Computed values

[LDA] Gd-substituted polar orthorhombic Hf0.5Zr0.5O2 with Gd on 6.25% of cation sites and 1.56% of the O sites vacant to compensate it, (111) film, +1% biaxial strain, Hf15Zr15Gd2O63 SQS cell, single domain, axis 1 = long axis, axis 3 ∥ P (fluorite reference) (remark: not checked against measurements): stiffness coefficient C11 = 369 GPa, stiffness coefficient C22 = 380 GPa, stiffness coefficient C33 = 372 GPa, stiffness coefficient C23 = 126 GPa, stiffness coefficient C13 = 119 GPa, stiffness coefficient C12 = 149 GPa
[LDA] scandium-doped wurtzite AlN (41.7% of cation sites), (0001) film, -3% biaxial strain, one Al28Sc20N48 SQS, single-domain (remark: not checked against measurements): stiffness coefficient C11 = 311 GPa, stiffness coefficient C12 = 168 GPa, stiffness coefficient C13 = 149 GPa, stiffness coefficient C33 = 230 GPa, stiffness coefficient C44 = 78 GPa
[PBEsol] Hf0.5Zr0.5O2 (Pca2₁) doped with Ce at 6.25% of the cation sublattice, stress-free, one Hf15Zr15Ce2O64 SQS, monodomain, 1 = long axis, 3 = polarization direction with fluorite as the nonpolar reference (remark: not checked against measurements): stiffness coefficient C11 = 365 GPa, stiffness coefficient C22 = 380 GPa, stiffness coefficient C33 = 369 GPa, stiffness coefficient C23 = 130 GPa, stiffness coefficient C13 = 117 GPa, stiffness coefficient C12 = 149 GPa
[r2SCAN+rVV10] Mg-substituted polar orthorhombic Hf0.5Zr0.5O2 with Mg on 3.12% of cation sites and 1.56% of the O sites vacant to compensate it, (111) film, +1% biaxial strain, Zr16Hf15MgO63 SQS cell, single domain, axis 1 = long axis, axis 3 ∥ P (fluorite reference) (remark: not checked against measurements): stiffness coefficient C11 = 336 GPa, stiffness coefficient C22 = 382 GPa, stiffness coefficient C33 = 384 GPa, stiffness coefficient C23 = 122 GPa, stiffness coefficient C13 = 97 GPa, stiffness coefficient C12 = 125 GPa
[r2SCAN+rVV10] polar orthorhombic Hf0.5Zr0.5O2 whose cation sites are 3.12% Y and 3.12% Gd, with 1.56% of the O sites vacant to compensate, stress-free, one Hf15Zr15YGdO63 SQS, monodomain, 1 = long axis, 3 = polarization direction with fluorite as the nonpolar reference (remark: not checked against measurements): stiffness coefficient C11 = 374 GPa, stiffness coefficient C22 = 381 GPa, stiffness coefficient C33 = 375 GPa, stiffness coefficient C23 = 125 GPa, stiffness coefficient C13 = 115 GPa, stiffness coefficient C12 = 148 GPa
[PBEsol] wurtzite-type GaN substituted with beryllium on 6.25% of the cation sites and compensating nitrogen vacancies on 2.08% of the nitrogen sites, no applied stress, one SQS realization with cell contents Ga45Be3N47, uniformly poled (one domain) (remark: not checked against measurements): stiffness coefficient C11 = 326 GPa, stiffness coefficient C12 = 122 GPa, stiffness coefficient C13 = 89 GPa, stiffness coefficient C33 = 362 GPa, stiffness coefficient C44 = 85 GPa
[r²SCAN] Gd-substituted polar orthorhombic HfO2 with Gd on 12.5% of cation sites and 3.12% of the O sites vacant to compensate it, (001) film, 0% biaxial strain, Hf28Gd4O62 SQS cell, single domain, axis 1 = long axis, axis 3 ∥ P (fluorite reference) (remark: not checked against measurements): stiffness coefficient C11 = 333 GPa, stiffness coefficient C22 = 375 GPa, stiffness coefficient C33 = 381 GPa, stiffness coefficient C23 = 130 GPa, stiffness coefficient C13 = 110 GPa, stiffness coefficient C12 = 139 GPa
[PBEsol] w-Al0.67Sc0.33N with 12.5% O on the anion sublattice and 4.17% compensating vacancies on the cation sublattice, no applied stress, one SQS realization with cell contents Al30Sc16N42O6, uniformly poled (one domain) (remark: not checked against measurements): stiffness coefficient C11 = 265 GPa, stiffness coefficient C12 = 137 GPa, stiffness coefficient C13 = 116 GPa, stiffness coefficient C33 = 167 GPa, stiffness coefficient C44 = 90 GPa
[r²SCAN] wurtzite AlN co-doped with Zn (8.33% of cation sites) and Si (8.33% of cation sites), (0001) film, -2% biaxial strain, one Al40Zn4Si4N48 SQS, single-domain (remark: not checked against measurements): stiffness coefficient C11 = 433 GPa, stiffness coefficient C12 = 167 GPa, stiffness coefficient C13 = 109 GPa, stiffness coefficient C33 = 434 GPa, stiffness coefficient C44 = 109 GPa
[PBEsol] wurtzite-phase AlN in which 25% of the cations are replaced by magnesium and 25% by zirconium, with the substituents filling neighboring basal cation layers one by one, Al24Mg12Zr12N48 periodic cell, no epitaxial constraint, relaxed lattice, free of domain walls (remark: not checked against measurements): stiffness coefficient C11 = 254 GPa, stiffness coefficient C12 = 108 GPa, stiffness coefficient C13 = 116 GPa, stiffness coefficient C33 = 215 GPa, stiffness coefficient C44 = 56 GPa
[r2SCAN+rVV10] wurtzite Al0.67Sc0.33N with Ca on 2.08% of the cation sites and Si on 2.08% of the cation sites, stress-free, one quasi-random Al30Sc16SiCaN48 cell, single domain (remark: not checked against measurements): stiffness coefficient C11 = 303 GPa, stiffness coefficient C12 = 147 GPa, stiffness coefficient C13 = 133 GPa, stiffness coefficient C33 = 207 GPa, stiffness coefficient C44 = 99 GPa
[r²SCAN] polar o-phase of HfO2 (Pca2_1) with Sn substituting 6.25% of the cations and 1.56% of the O sites left vacant without charge compensation, stress-free, one Hf30Sn2O63 SQS, monodomain, 1 = long axis, 3 = polarization direction with fluorite as the nonpolar reference (remark: not checked against measurements): stiffness coefficient C11 = 340 GPa, stiffness coefficient C22 = 387 GPa, stiffness coefficient C33 = 387 GPa, stiffness coefficient C23 = 123 GPa, stiffness coefficient C13 = 91 GPa, stiffness coefficient C12 = 124 GPa